compound, symmetry, system, method, remark, result
Nb3W4, "R3, rhombohedral", "neutral W-on-Nb antisite defect (W_Nb), in the niobium-rich limit, using a cell of 35 atoms", HSE, doubtful: it includes the strain energy of another functional's geometry, formation energy 0.0 eV
VCo2NiSi5, P3m1, "(11-20) surface, 5.6 Å film", HSE, "doubtful: the cells may differ in a second way, such as a distortion that only some of them made, so their differences needn't come from the stated change", density of states within about 0.2 eV of the Fermi level 0.378 states/eV per atom
W2Ir5Pt, "Amm2, orthorhombic", "Ag substituting for Ir (Ag_Ir) (site 2 of 3), 1-in-20 replacement", GGA-PBEsol, -, substitution energy 1.8 eV
ZrNi5Si, "P4/mmm, tetragonal", "neutral Ni-on-Si antisite defect (Ni_Si), 28-site supercell", v2-sregTM, -, density of states within about 0.4 eV of the Fermi level 0.503 states/eV per atom
Pb3CdSnS5, "R3m, rhombohedral", -, vdW-DF2, -, computed smallest direct gap 0.533 eV
TaNb2Mo2W6, Cm, -, r²SCAN+rVV10, doubtful: it includes the strain energy of another functional's geometry, formation energy -0.1 eV/atom
Ca3ZnO, "R-3m, rhombohedral", "N substituting for O (N_O), 1-in-7 replacement", r²SCAN, -, substitution energy 3.5 eV
Ca6Mg2O, "Fm-3m, cubic", "(111) slab, 11.7 Å thick film", HISS, -, work function 3.4 eV
In2Ga3Al3Sb8, P1, "As substituting for Sb (site 6 of 8), 1 in 16", GGA-PBEsol, -, substitution energy -0.2 eV
La4P3F, "Cmmm, orthorhombic", "O substituting for P (O_P) (site 1 of 2), 1-in-12 replacement", r²SCAN, -, density of states within about 0.4 eV of the Fermi level 0.426 states/eV per atom
Sr2FeNbO6, Fm-3m, "Cd substituting for Fe, 1 in 4", optPBE-vdW, -, density of states within about 0.4 eV of the Fermi level 0.204 states/eV per atom; spin polarisation near the Fermi level 16.89 %; net spin moment of the cell 13.8 μB; largest spin moment on one atom 3.711 μB
Ti2C, "Fd-3m, cubic", "Y substituting for Ti (Y_Ti), 1-in-32 replacement", LDA, doubtful: it includes the strain energy of another functional's geometry, substitution energy 1.6 eV
Cs2AgCl, "Cmcm, orthorhombic", -, MACE-MPA-0 (machine-learned potential), -, volume 47 Å³/atom
Au2SnBi, "Pmmn, orthorhombic", "(001) slab, 7.8 Å thick film", GGA-PBEsol, -, density of states within about 0.2 eV of the Fermi level 0.465 states/eV per atom
Sr2MgS3, P-3m1, "(10-10) surface, 3.5 Å film", PET-OMat-S (machine-learned potential), -, surface energy 0.8 J/m2
Pb2CdSnS4, "Pmm2, orthorhombic", "neutral Sn-on-Pb antisite defect (Sn_Pb) (site 2 of 2), supercell size: 32 atoms, reference: pure elements", HSE, -, formation energy 0.5 eV
MgScGa, "P63/mmc, hexagonal", "neutral Ga-on-Sc antisite defect (Ga_Sc), 36-site supercell", r²SCAN, -, density of states within about 0.4 eV of the Fermi level 0.361 states/eV per atom
Cd2OS, "Cm, monoclinic", -, HSE, -, computed band gap 1.1 eV
Fe5GaAl4, "P4/mmm, tetragonal", "(110) slab, 6.0 Å thick film", MACE-MPA-0 (machine-learned potential), -, surface energy 1.7 J/m2
CaAuAl, Pnma, "neutral Ca-on-Au antisite, 24-atom cell", BEEF-vdW, -, density of states within about 0.4 eV of the Fermi level 0.499 states/eV per atom
LaCoPO, P4/nmm, "(100) surface, 7.8 Å film", LDA, -, work function 3.8 eV
Cu6ZnGa, "P-6m2, hexagonal", "Li substituting for Ga (Li_Ga), 1-in-6 replacement", r²SCAN, -, density of states within about 0.4 eV of the Fermi level 0.283 states/eV per atom
TiNb4TaC6, P1, "neutral C vacancy (next to 5 Nb and 1 Ti), 36-atom cell", LDA, -, density of states within about 0.4 eV of the Fermi level 0.340 states/eV per atom
LaGa6Al, "P4/mmm, tetragonal", "Tl substituting for Al (Tl_Al), 1-in-4 replacement", GGA-PBEsol, -, substitution energy 1.0 eV